First-principles data

Formula; Symmetry; System; Theory; Result
MgLaYAl intermetallic; F4̄3m; -; DFT (r2SCAN); electronic density of states near the Fermi level (within about 0.4 eV) 0.645 states/eV per atom
Co₅Ni₂Si₂Ge₂; P3m1; -; DFT-PBEsol; "electronic density of states near the Fermi level (within about 0.4 eV) 0.928 states/eV per atom; spin polarization P close to the Fermi level -2.82 %; max. atomic spin moment ms 0.087 μ_B"
Sb₂CrO₂S₃; I4/mmm; (001)-layered antiferromagnetic order; HISS; "electronic density of states near the Fermi level (within about 0.4 eV) 0.198 states/eV per atom; max. atomic spin moment ms 2.875 μ_B"
Fe₃CoPt₄Ni₄ intermetallic; Pmm2; sheared by +1.8% between the [001] and [100] axes; DFT-PBEsol; "electronic density of states near the Fermi level (within about 0.4 eV) 0.912 states/eV per atom; spin polarization P close to the Fermi level -50.96 %; max. atomic spin moment ms 2.975 μ_B; E_strained − E_unstrained 1.763 meV per atom; shearing stress (τ) 2.514 GPa"